First-principles data

LAK on r²SCAN geometries gives an O atom (neighbours Zn at 1.98 Å (which has 4 O), In at 2.05 Å (5 O), In at 2.05 Å (2 O); 3.23 Å from the defect) at an O vacancy holding one H (charge 0; as H on metal; the missing O was bonded to 2 In and 1 Ga; nearest metals Ga at 1.8 Å, In at 2.0 Å, In at 3.0 Å, Zn at 3.1 Å and In at 3.8 Å) in underdense amorphous InGaZnO4 of density 4.75 g/cm³ (remark: not checked against measurements; a learned potential made the glass; this form is never the stable one in HSE06) a ¹⁷O isotropic hfcc of -55.5 MHz, a smallest-magnitude ¹⁷O A-tensor principal component of -36.1 MHz, an intermediate-magnitude ¹⁷O A-tensor principal component of -36.9 MHz and a principal value of A(¹⁷O) with the largest magnitude of -93.6 MHz.